{"compound": "ZrNbN2", "space_group": "P-6m2", "system": "neutral interstitial N (N(i)), 36-atom simulation cell", "method": "r2SCAN", "density of states within about 0.4 eV of the Fermi level [states/eV per atom]": 0.337}
{"compound": "TaTiCN", "space_group": "P4/mmm", "method": "r2SCAN", "density of states within about 0.4 eV of the Fermi level [states/eV per atom]": 0.349}
{"compound": "Cu3Ni5", "space_group": "I4/mmm", "system": "Cu-site Mn (Mn(Cu)) (next to 4 Cu and 8 Ni), Mn doping level: 16.7%", "method": "WC", "remark": "doubtful", "density of states within about 0.4 eV of the Fermi level [states/eV per atom]": 1.149, "spin polarisation near the Fermi level [%]": -32.67}
{"compound": "Mo2CrN3", "space_group": "P-6m2", "system": "Sb substituting for Mo, 12.5% Sb", "method": "LDA", "density of states within about 0.4 eV of the Fermi level [states/eV per atom]": 0.630}